InPb (P4/mmm) was studied in HISS, where its calculated VBM–CBM gap equals 0.00 eV. In experiments on InPb (phase not stated), the band gap is 0 eV (a metal, no gap).

SrPdNiZn (R3m) was studied in DFT-r2SCAN, where its in-plane ρλ product equals 10.77 10⁻¹⁶ Ω m² and its ρλ figure of merit for c-axis transport equals 33.54 10⁻¹⁶ Ω m².

Within MACE-MPA-0 (machine-learned potential), TiMnRhGe (F-43m) (under biaxial strain of +1.6% in the (001) plane, other dimensions fixed) is found to have a min. optical phonon freq. at Γ (imag. as negative) of 169.2 cm-1.

Within DFT-r2SCAN, TiRhCuGa (F-43m) is found to have a mean atomic volume of 13.8 Å³ per atom.

Within DFT-r2SCAN, Sr2CaZn3 (P4/mmm) is found to have a phonon-limited in-plane resistivity ρ_ab at room temperature of 24.14 μΩ-cm, a ρ_c (phonon-limited, 300 K) of 32.09 μΩ-cm, a λ of 0.470 and a mean free path l_e of conduction electrons at room temperature of 5.722 nm.

Within HISS+SOC, Mg3AlGaSe6 (R3m) (+3% uniaxial strain along [1-100], other dimensions held) is found to have a calculated VBM–CBM gap of 0.59 eV.

Within DFT-r2SCAN, HfGe5N8 (I-4) (remark: doubtful) is found to have a harmonic mean of the directional hole effective masses of 1.110 m₀.

NbW3O8 (R3m) was studied in rVV10 (remark: doubtful: the cell and its end members may not have kept one structure), where its alloy formation enthalpy from the R3m parent compounds NbO2 and WO2 equals -19.00 meV/atom.

Within DSH+SOC, PbCdSn2Se4 (C2/m) (+3% biaxial strain in the (010) plane) is found to have a calculated VBM–CBM gap of 0.34 eV.

Within vdW-DF3-opt1, Sb2Se2Te (R-3m) (-3% uniaxial strain parallel to [11-20]) (remark: without LO-TO splitting) is found to have an ω_max(Γ) of 191 cm-1.

vulcanite cupric telluride (Pmmn) (under biaxial strain of +4.5% in the (001) plane, other dimensions fixed) was studied in r2SCAN+rVV10 (remark: doubtful), where its DOS near E_F (about ±0.2 eV) equals 0.413 states/eV per atom.

Within HISS, rock-salt zinc monoxide (Fm-3m) is found to have a calculated minimum direct band gap of 5.107 eV. In experiments on ZnO (P63mc), the band gap is 3.2 eV (bulk).